DFT results

rhombohedral BFO, neutral Fe on the Bi site, 30-atom cell, μ_i = μ_i(pure element) by DFT-LDA (remark: doubtful: it includes the strain energy of another functional's geometry) -> defect formation energy 1.51 eV
Ga3TeSe2 in Cm, monoclinic, nanosheet, 1-layer slab by PBE0@PBE -> conduction band minimum below the vacuum level 3.21 eV
InAlN2 in I-42d, neutral In vacancy, 32-atom cell by DFT (PBE) (remark: doubtful) -> calculated largest energy gap near the Fermi level 0.283 eV; vs observed: Al0.5In0.5N (alloy, wurtzite, P63mc): optical gap 2.56 eV (film, sputtered on sapphire, degenerate n-type 10^20-10^21 cm-3, Burstein-Moss shifted)
Hf6ZrN7 in C2/m, monoclinic by LAK (remark: doubtful: it includes the strain energy of another functional's geometry) -> E_form -1.81 eV per atom
Cd12S10TeSe in P1, triclinic by DFT (r2SCAN) -> volume 26.5 Å3/atom
HfTe2 in P-3m1, sheet, 3 layers by PBE+D3(BJ) -> electron work function 4.76 eV
ordered InSe0.5S0.5, nanosheet by WC -> ionisation energy 6.07 eV
Ta2AgAl5 in P4/mmm, tetragonal, neutral vacancy on the Al sublattice (next to 8 Al and 4 Ta), 32-atom cell, μ_i = μ_i(pure element) by DFT (PBE) -> defect formation energy 2.80 eV
Ga4Sc3AlO12 in P1, triclinic by DFT (PBEsol) -> reciprocal of the direction-averaged inverse hole effective mass 4.264 m₀, formation energy referenced to the Cm phases of GaAlO3 and GaScO3 -18.03 meV atom⁻¹
ordered HfS0.5Se0.75Te0.75 in P3m1, trigonal, substitutional Zr impurity at the Hf site (site 3 of 4), 1/12 substitution by r²SCAN+D3(BJ) -> lattice constant a 3.794 Å, cell length c 25.45 Å, avg. dopant–NN distance (6 neighbors) 2.783 Å, change in cell volume per atom 0.119 %
Sc6B2TlSn in Fm-3m by DFT-LDA -> mean density of states in a window of roughly ±0.4 eV centred on E_F 0.540 states/eV per atom, shear modulus (VRH average) 69.74 GPa, modulus of elasticity (Hill average) 166.3 GPa, polycrystalline Poisson's ratio ν (Hill average) 0.192, longitudinal sound velocity v_l (polycrystalline) 5.839 km/s, isotropic aggregate V_S 3.604 km/s
ordered InSb0.5As0.5 in P-4m2, tetragonal, (100) surface, 20.4 Å thick by PBEsol0 -> ionisation energy 5.26 eV
caesium cadmium bromide in P63/mmc, hexagonal, (10-10) surface, 6.6 Å thick by DFT (PBEsol) -> conduction band minimum below the vacuum level 2.52 eV
WAl2 in Cmmm, orthorhombic, (100) surface, 7.3 Å thick by DFT-LDA -> γ_surf 2.01 J m⁻²
FeB-type titanium monosilicide in Pnma, orthorhombic by WC -> mean density of states in a window of roughly ±0.2 eV centred on E_F 0.315 states/eV per atom
wurtzite lithium fluoride, substitutional S impurity at the F site, 1/18 substitution by PW91 -> calculated largest energy gap near the Fermi level 4.766 eV, calculated energy separation between the highest filled and lowest empty states 0.000 eV; vs observed: undoped LiF (Fm-3m): band gap 13.6 eV (direct)